Calculations on the gas-phase reaction Sn(C5Me5)2 → Sn(C5Me5) + C5Me5 with ωB97M-V//PBE0-D3(BJ) (remark: not checked against measurements) yield a Gibbs free energy of reaction at 700 K and 1 bar of 95 kJ mol⁻¹.